First-principles data

Q: What does r²SCAN give for cubic GdGa3 [Pm-3m, cubic]?
A: The maximum local magnetic moment is 7.12 μ_B, the spontaneous magnetization is 0.00 T, the magnitude of the spin polarization at the Fermi level is 0.0 % and the energy by which FM order is favored over the best competing order is -39.4 meV per magnetic atom.

Task: estimate the r²SCAN result for hexagonal Li3Tc3Ir4Pd2 [P-6m2, hexagonal].
Answer: volumetric mass density 12.91 g cm⁻³, energy of cohesion 5.29 eV/atom and DOS at the Fermi level 0.60 per eV per atom